With r²SCAN, we obtain for BaZr(AsO4)2 (#12) a bulk elastic modulus of 51 GPa. With r2SCAN+rVV10, we obtain for Rb6CdBr8F32 (#89) a bulk elastic modulus of 26 GPa. Calculations on Mg2NF (I41/amd) with r²SCAN yield a bulk elastic modulus of 113 GPa. With r²SCAN, we obtain for LuYSc2O6 (#26) a bulk elastic modulus of 180 GPa.